Computed values

Crystal & Symmetry & System & Functional & Remark & Electron effective mass [electron masses] \\
\hline
Ga$_{4}$Al$_{3}$P$_{2}$As$_{5}$ & No. 44 & - & GGA-PBEsol & - & 0.13 \\
HfZr$_{2}$S$_{5}$Te & No. 1 & +1% biaxial strain in the (001) plane & optPBE-vdW & doubtful & 0.67 \\
MgCd2Te3 & P3m1 & - & GGA-PBEsol & - & 0.09 \\
ZrTeSe$_{4}$ & No. 12 & - & HSE06+D3(BJ) & - & 0.15 \\
Mg$_{2}$BeCd$_{3}$Se$_{6}$ & No. 156 & - & HSE & - & 0.17 \\
C$_{24}$H$_{14}$N$_{2}$O$_{2}$Te$_{2}$ & No. 14 & - & LDA & doubtful & 3.09 \\
LuHBrI & No. 156 & - & optPBE-vdW & - & 0.88 \\
SrLiSeF & No. 129 & - & HSE & - & 0.46 \\